Simulation summary

With DFT-HSE06, we obtain for hexagonal Li5Se [P-62m] (using the Ag5Se cell parameters) a computed band gap of 0.00 eV.
Calculations on RbVCl6 [F-43m] (on the lattice of KVCl6) with DFT-HSE06 yield a computed band gap of 2.00 eV.